DFT results

With r2SCAN+SOC, we obtain for MnAgAl₂ (P4/mmm, #123) an electronic DOS in a window of about ±0.2 eV centered on the Fermi energy of 0.348 states/eV per atom, a maximum local spin moment of 3.065 μ_B and a magnitude of the largest atomic orbital magnetic moment of 0.009 μ_B.
With DFT (PBEsol), we obtain for the (010) surface of MnFe₂Co₈Ni (Cmm2, #35) (slab thickness = 10.5 Å) an electronic DOS in a window of about ±0.2 eV centered on the Fermi energy of 1.360 states/eV per atom, a spin polarisation in the vicinity of the Fermi level of -36.34 % and a maximum local spin moment of 2.927 μ_B.